Simulation summary

With rVV10, we obtain for antimony replacing tellurium (Sb_Te) in WVSe2Te2 (P-6m2, hexagonal) (1 in 8) a D(E) averaged from about 0.4 eV below to about 0.4 eV above EF of 0.424 states/eV per atom, a spin polarisation near the Fermi level of -12.83 %, a total spin magnetic moment of the cell of 3.197 μ_B and a largest single-site spin moment (m_max) of 0.816 μ_B.
With revPBE, we obtain for the neutral niobium self-interstitial (Nb_i) in NbSi2C3 (P3m1, trigonal) (24-atom cell) a D(E) averaged from about 0.4 eV below to about 0.4 eV above EF of 0.254 states/eV per atom.
Calculations on bismuth replacing tin (Bi_Sn) in tin monophosphide (SnP) (P-3m1, trigonal) (1 in 18) with rev-vdW-DF2 yield a D(E) averaged from about 0.4 eV below to about 0.4 eV above EF of 0.246 states/eV per atom.
With r²SCAN+D3(BJ), we obtain for monoclinic NbTe2 (C2/m) a D(E) averaged from about 0.4 eV below to about 0.4 eV above EF of 0.397 states/eV per atom.
Calculations on bismuth replacing tellurium (Bi_Te) in PtMoSe3Te (P3m1, trigonal) (1 in 4) with LDA yield a D(E) averaged from about 0.4 eV below to about 0.4 eV above EF of 0.526 states/eV per atom.
Calculations on CoNi4Si10 (Immm, orthorhombic) with r²SCAN+rVV10 yield a D(E) averaged from about 0.4 eV below to about 0.4 eV above EF of 0.182 states/eV per atom.
Calculations on Co2NiSi6 (P-3m1, trigonal) with PBE yield a D(E) averaged from about 0.4 eV below to about 0.4 eV above EF of 0.232 states/eV per atom.
Calculations on 3R-calcium disilicide (R-3m, rhombohedral) with AM05 yield a D(E) averaged from about 0.4 eV below to about 0.4 eV above EF of 0.297 states/eV per atom.
With PBEsol, we obtain for phosphorus replacing carbon (P_C) (next to 2 Mo and 4 W) in WMoC (I-4m2, tetragonal) (1 in 10) a D(E) averaged from about 0.4 eV below to about 0.4 eV above EF of 0.444 states/eV per atom.
Calculations on a neutral titanium antisite on the ruthenium site (Ti_Ru) in B2 TiRu (32-atom cell) with r2SCAN yield a D(E) averaged from about 0.4 eV below to about 0.4 eV above EF of 0.442 states/eV per atom.
With r2SCAN, we obtain for antimony replacing tin (Sb_Sn) (next to 4 Sn) in ordered Sn0.5Ge0.3Si0.2 (Cm, monoclinic) (1 in 15) (remark: doubtful) a D(E) averaged from about 0.4 eV below to about 0.4 eV above EF of 0.144 states/eV per atom.
With AM05, we obtain for copper replacing nickel (Cu_Ni) in MnNiP (P-62m, hexagonal) (16.7% Cu) a D(E) averaged from about 0.4 eV below to about 0.4 eV above EF of 0.667 states/eV per atom, a total spin magnetic moment of the cell of 12.47 μ_B and a largest single-site spin moment (m_max) of 2.159 μ_B.